Ir3Pd (Pm-3m) was studied in LDA, where its cell volume per atom equals 13.9 Å^3/atom.